Computed values

Task: estimate the r²SCAN result for α-Sn (space group Fd-3m, No. 227) (-0.8% equibiaxial strain in (110)).
Answer: electronic density of states near the Fermi level (within about 0.2 eV) 0.029 states/eV per atom, energy difference ΔE with respect to the unstrained lattice 1.282 meV atom⁻¹ and mean in-plane stress (negative in compression) -0.722 GPa

Q: What does GGA-PBEsol give for wurtzite ZnSe?
A: The stiffness matrix element C13 is 38.32 GPa, the stiffness matrix element C33 is 124.5 GPa, the stiffness matrix element C44 is 23.28 GPa, the Poisson's ratio (Voigt–Reuss–Hill average) is 0.313, the polycrystalline longitudinal sound velocity is 4.372 km/s and the S-wave velocity of the polycrystalline material is 2.282 km/s.
Measurements on ZnSe (F-43m) find a longitudinal speed of sound of 4.37 km/s and a transverse speed of sound of 2.46 km/s. Measurements on ZnSe (zinc blende, F-43m) find a Poisson's ratio of 0.28.

Q: What does r²SCAN give for NiAs-type PdSb?
A: The electronic density of states near the Fermi level (within about 0.2 eV) is 0.408 states/eV per atom, the avg. Fermi velocity vF is 8.824 10⁵ m/s, the directionally averaged bare plasma frequency is 6.867 eV, the intraband plasma energy for polarisation parallel to the basal plane is 6.916 eV, the Drude plasma energy ħω_p along the c axis is 6.768 eV and the product of resistivity and electron mean free path, averaged over directions is 10.19 10⁻¹⁶ Ω m².

Task: estimate the LAK result for Mg3 Pb1 S4 (space group Pm-3m, No. 221).
Answer: mean atomic volume 20.9 Å3/atom